Calculated properties

Formula & System & Functional & Remark & Result \\
\hline
Rh3 supported on Si(100)-2×1 saturated with NH$_2$ and H (one of each per dimer, all NH$_2$ on the same side of the row) & lowest-energy structure found, surface reactions included & r2SCAN+rVV10 & this method missed its lab check; may include a change of the surface itself; an atom lies within the surface; it reacts with the surface, and a lower structure may well be missing & binding energy per atom against isolated adatoms (positive if bound) 0.55 eV; energy per atom relative to the bulk metal 0.35 eV; binding energy per atom against free atoms (positive if bound) 5.44 eV \\
6-atom Cu cluster on TiN(111), with a full layer of O in the places of the next N, and H on one O in three & most stable configuration found, no reaction with the surface & r2SCAN+rVV10 & this method missed its lab check; the intact adatom is only metastable; rests on an intact structure that is metastable against reacting with the surface; an idealized termination & binding energy per atom against isolated adatoms (positive if bound) 1.43 eV; energy to detach one atom as an isolated adatom 1.96 eV \\
Ir_6/SiO$_2$(101) (α-cristobalite, 4.9 NH$_2$ nm⁻²) & most stable configuration found, no reaction with the surface & GGA-PBEsol & the same calculation in r2SCAN+rVV10 missed its lab check; may include a change of the surface itself; the program warned about an electronic state; the surface is metastable, as it has a lower form & binding energy per atom against isolated adatoms (positive if bound) 1.45 eV; energy per atom relative to the bulk metal 3.12 eV; binding energy per atom against free atoms (positive if bound) 5.25 eV \\
palladium cluster (n = 5) on a bare alpha-phase Al$_2$O$_3$(0001) substrate & most stable configuration found, no reaction with the surface & rev-vdW-DF2 & the same calculation in r2SCAN+rVV10 missed its lab check & binding energy per atom against isolated adatoms (positive if bound) 0.94 eV; energy to detach one atom as an isolated adatom 1.03 eV; energy per atom relative to the bulk metal 1.48 eV; binding energy per atom against free atoms (positive if bound) 2.55 eV; energy to split into adsorbed clusters of 3 and 2 atoms 2.18 eV \\
a 3-atom Au cluster on bare cubic TaN(100), distorted & lowest form found, unreacted with the surface & RPBE & the same calculation in r2SCAN+rVV10 missed its lab check; a soft, vacancy-free slab, unlike the real crystal & binding energy per atom against isolated adatoms (positive if bound) 0.07 eV; energy to detach one atom as an isolated adatom 0.14 eV; energy per atom relative to the bulk metal 0.04 eV; binding energy per atom against free atoms (positive if bound) 2.41 eV \\
Sb4 cluster on Ru(0001) & most stable configuration found, no reaction with the surface & r2SCAN+rVV10 & this method missed its lab check; a larger cell may hold a lower, longer shape & binding energy per atom against isolated adatoms (positive if bound) 0.02 eV; energy to detach one atom as an isolated adatom -0.05 eV; binding energy per atom against free atoms (positive if bound) 4.73 eV; energy to split into adsorbed clusters of 2 and 2 atoms -0.01 eV \\